{"formula": "tetragonal TiMnO4", "sg": "I-4m2", "case": "substitutional Fe on the Mn site (FeMn), 1 in every 5 substituted", "xc": "HSE06 hybrid DFT", "remark": "doubtful: it includes the strain energy of another functional's geometry", "substitutional energy [eV]": 1.54}
{"formula": "wurtzite-stannite CZGeS", "case": "substitutional Ag on the Cu site (AgCu), 1 in every 8 substituted", "xc": "SOGGA", "substitutional energy [eV]": 0.54}
{"formula": "Ca6Mg2O", "sg": "Fm-3m", "case": "P substituting for O, 1 in 4", "xc": "r2SCAN meta-GGA", "substitutional energy [eV]": 3.32}
{"formula": "trigonal La3NiAl5", "sg": "P31m", "case": "substitutional Si on the Al site (SiAl) (9-fold site), 1 in every 15 substituted", "xc": "r²SCAN+rVV10+SOC", "remark": "doubtful: it includes the strain energy of another functional's geometry", "substitutional energy [eV]": -0.76}